optB86b-vdW run on As3Ga5InSb3 (space group Pmm2, no. 25), neutral missing gallium atom (VGa) (site 5 of 5), 24-atom cell, from the pure elements (remark: doubtful: it includes the strain energy of another functional's geometry) finished: formation energy E_f = 2.72 eV
PBEsol run on Cu2RhSc (space group P4/mmm, no. 123), neutral rhodium-on-copper antisite defect (RhCu), 32-atom cell, from the pure elements finished: formation energy E_f = -0.97 eV
vdW-DF3-opt1 run on In3Se8TiZr3 (space group R-3m, no. 166), neutral selenium-on-zirconium antisite defect (SeZr), 30-atom cell, from the pure elements (remark: doubtful: it includes the strain energy of another functional's geometry) finished: formation energy E_f = 3.37 eV
HSE06 run on BiGa2O8Sb (space group Cmmm, no. 65), neutral missing bismuth atom (VBi), 48-atom cell, from the pure elements (remark: doubtful: it includes the strain energy of another functional's geometry) finished: formation energy E_f = 11.67 eV
SOGGA11 run on BaNaO7ScSi2 (space group P2_1/m, no. 11), neutral missing oxygen atom (VO) (site 4 of 5), 24-atom cell, from the pure elements finished: formation energy E_f = 5.15 eV
r2SCAN run on As3In6NP2 (space group P1, no. 1), neutral missing phosphorus atom (VP) (site 1 of 2), 24-atom cell, from the pure elements finished: formation energy E_f = 1.98 eV
r2SCAN run on AsMo2P3 (space group Cm, no. 8), neutral missing arsenic atom (VAs), 36-atom cell, from the pure elements finished: formation energy E_f = 2.82 eV
r²SCAN+rVV10 run on CoCrMnSi (space group F-43m, no. 216), neutral manganese-on-silicon antisite defect (MnSi), 32-atom cell, from the pure elements (remark: doubtful: the run may have ended in a false, metastable or unconverged electronic or spin state) finished: formation energy E_f = 1.38 eV
HSE06 run on Al2InN6Sc3 (space group Pmmm, no. 47), neutral scandium-on-indium antisite defect (ScIn), 48-atom cell, from the pure elements (remark: doubtful: it includes the strain energy of another functional's geometry) finished: formation energy E_f = -5.00 eV
HSE06 run on Ga3Al2N4P (space group Cm), neutral Ga vacancy (site 3 of 3), 30-atom cell, from the pure elements finished: formation energy E_f = 2.83 eV
BEEF-vdW run on GeNi2Sr (space group P6_3/mmc, no. 194), neutral nickel-on-germanium antisite defect (NiGe), 32-atom cell, from the pure elements (remark: doubtful: it includes the strain energy of another functional's geometry) finished: formation energy E_f = 1.29 eV
MACE-MPA-0 (machine-learned potential) run on Mo2N6TaW3 (space group Cm, no. 8), neutral missing molybdenum atom (VMo) (site 1 of 2), 36-atom cell, from the pure elements finished: formation energy E_f = 0.21 eV
HSE06 run on Ag3Zn3In (space group P63/m), neutral Ag vacancy, 28-atom cell, from the pure elements (remark: doubtful: it includes the strain energy of another functional's geometry) finished: formation energy E_f = 0.53 eV
HSE06 run on AgIn (space group P6/mmm, no. 191), neutral missing indium atom (VIn) (site 1 of 2), 36-atom cell, In-rich (remark: doubtful: it includes the strain energy of another functional's geometry) finished: formation energy E_f = 0.59 eV
MS2 run on Hf2Se3 (space group P-31c, no. 163), neutral interstitial hafnium (Hf_i), 40-atom cell, Hf-rich (remark: doubtful: it includes the strain energy of another functional's geometry) finished: formation energy E_f = 0.81 eV
HSE06 run on Pb4SeSnTe4 (space group I4mm, no. 107), neutral missing lead atom (VPb) (site 4 of 4), 30-atom cell, from the pure elements (remark: doubtful: it includes the strain energy of another functional's geometry) finished: formation energy E_f = 2.13 eV
MACE-MPA-0 (machine-learned potential) run on CsHgRbSn (space group Amm2, no. 38), neutral cesium-on-rubidium antisite defect (CsRb), 32-atom cell, from the pure elements finished: formation energy E_f = -0.02 eV
r²SCAN+SOC run on NbTaW2 (space group Fm-3m, no. 225), neutral tungsten-on-tantalum antisite defect (WTa), 32-atom cell, from the pure elements finished: formation energy E_f = -0.11 eV
PET-OMat-S (machine-learned potential) run on HfCrRuAl (space group F-43m), neutral Al vacancy, 32-atom cell, from the pure elements finished: formation energy E_f = 3.86 eV
HSE06 run on IrO3 (space group R-3c, no. 167), neutral missing oxygen atom (VO), 32-atom cell, O-rich (remark: doubtful: it includes the strain energy of another functional's geometry) finished: formation energy E_f = 1.56 eV
HSE06 run on Au3Ba2Ga4Pd (space group P-4m2, no. 115), neutral missing gallium atom (VGa) (site 1 of 3), 30-atom cell, from the pure elements (remark: doubtful: it includes the strain energy of another functional's geometry) finished: formation energy E_f = 0.99 eV
r²SCAN+D3(BJ) run on Nb2PtSe6 (space group C2/m, no. 12), neutral missing selenium atom (VSe) (site 3 of 3), 27-atom cell, from the pure elements finished: formation energy E_f = 1.99 eV
vdW-DF-cx run on As2BaLaPd2 (space group P-3m1, no. 164), neutral missing lanthanum atom (VLa), 24-atom cell, from the pure elements (remark: doubtful: it includes the strain energy of another functional's geometry) finished: formation energy E_f = 5.99 eV
PBEsol run on ScGeSbTe4 (space group Cm), neutral Cu interstitial, 42-atom cell, from the pure elements finished: formation energy E_f = 0.01 eV
r2SCAN run on Al6Ni (space group R-3, no. 148), neutral missing aluminum atom (VAl), 63-atom cell, Ni-rich finished: formation energy E_f = 0.62 eV
HSE06+D3(BJ) run on S5Se3V2W2 (space group P3m1, no. 156), neutral fluorine interstitial (F_i), 36-atom cell, from the pure elements (remark: doubtful: it includes the strain energy of another functional's geometry) finished: formation energy E_f = -1.67 eV
PBEsol run on PtPd3Te8 (space group C2/m), neutral Pt-on-Pd antisite (site 2 of 2), 36-atom cell, from the pure elements finished: formation energy E_f = -0.13 eV
LDA run on Ge7Si (space group P2_1/m, no. 11), neutral silicon-on-germanium antisite defect (SiGe) (site 5 of 7), 64-atom cell, Ge-rich (remark: doubtful: it includes the strain energy of another functional's geometry) finished: formation energy E_f = -0.12 eV
mBEEF run on MnO6RaTe (space group P312, no. 149), neutral xenon interstitial (Xe_i), 27-atom cell, from the pure elements (remark: doubtful: it includes the strain energy of another functional's geometry) finished: formation energy E_f = 5.11 eV
r2SCAN run on BaCuSn (space group P6_3/mmc, no. 194), neutral interstitial tin (Sn_i), 24-atom cell, from the pure elements (remark: doubtful: a label or description may not fit the structure that was computed) finished: formation energy E_f = -0.40 eV
SevenNet-0 (machine-learned potential) run on Mo2Re2S7Se (space group Pm), neutral Se interstitial, 24-atom cell, from the pure elements (remark: doubtful: it includes the strain energy of another functional's geometry) finished: formation energy E_f = 2.61 eV
HSE06 run on PdPt2Ti2 (space group P4/mbm, no. 127), neutral hydrogen interstitial (H_i), 30-atom cell, from the pure elements (remark: doubtful: it includes the strain energy of another functional's geometry) finished: formation energy E_f = 0.21 eV